Simulation summary

Compound  Space group  System  Theory  Remark  Smallest-magnitude principal value of the ²⁹Si hyperfine tensor [MHz]  ²⁹Si A-tensor principal component of second-largest magnitude [MHz]  Largest-magnitude principal value of the ²⁹Si hyperfine tensor [MHz]
diamond cubic silicon  No. 227  Ti interstitial (Ti_i), charge +1, spin 3/2, about Td symmetry, nucleus: Si with 4 Si at 2.33 to 2.36 Å, 4.8 Å from the atom with the most spin, mean of 4 alike  HSE06  the isotropic part lacks core polarization  -8.91  -8.91  -9.69